Simulation summary

compound, symmetry, system, functional, remark, formation enthalpy [eV per atom]
Ti3Fe3As2P, P-6, -, rSCAN, doubtful: it includes the strain energy of another functional's geometry, -0.72
CuInSnSe4, I-4, -, PET-MAD-S 1.6+D3(BJ) (machine-learned potential), -, -0.49
LaPd4AlIn, I-4m2, -, PET-OMat-S (machine-learned potential), -, -0.76
Na2ReI6, P-31m, -, r²SCAN, not the ground state; doubtful: it includes the strain energy of another functional's geometry, -0.84
Au4Ag, I4/m, -, HSE, -, -0.03
MgZr3Ti2, P4/mmm, -, GGA-PBEsol, -, 0.02
Sc4TeSe3Cl4, Fmm2, -, DFT-LDA, doubtful: it includes the strain energy of another functional's geometry, -2.05
perovskite bismuth indate, Pna2_1, -, r2SCAN-L, doubtful: it includes the strain energy of another functional's geometry, -1.55
La2AuGe, P4/mmm, -, r2SCAN+SOC, doubtful: it includes the strain energy of another functional's geometry, -0.82
Mg2Sc2Ag3, R-3m, -, SevenNet-0 (machine-learned potential), -, -0.20
Rb2WF4Cl2, C2/m, -, optPBE-vdW, doubtful: it includes the strain energy of another functional's geometry, -2.35
In2SiS3, P-1, "sheet, 1 layer", HSE, doubtful: it includes the strain energy of another functional's geometry, -0.52
In3Ga3S2Te4, Cm, "nanosheet, 1 layer", r2SCAN+D3(BJ), -, -0.43
Na2Pb2S3, C2/m, -, GGA-PBEsol, -, -0.75
Na3LiO4, Cm, -, AM05, -, -1.19
Hf3ZrV4C6N2, Pm, -, HSE, -, -0.94